When monoclinic CaCdBi2S4Br2 in C2/m is calculated with MS-B86bl, the ΔH_mix relative to CaBiS2Br (C2/m) and CdBiS2Br (C2/m) is -13.90 meV/atom.
We ran mBEEF on cubic Mn2FeIn in F-43m (remark: not the ground state) and found that its theoretical bandgap is 0.00 eV.
When tetragonal In2S2Se in I4_1md is calculated with HSE06 hybrid DFT, the heat of formation is -0.64 eV per atom.
We ran r2SCAN meta-GGA on trigonal In6PBi4Sb in P3m1 and found that its wavenumber of the lowest-lying optical phonon at the Brillouin zone centre (negative if imaginary) is 18.33 cm^-1.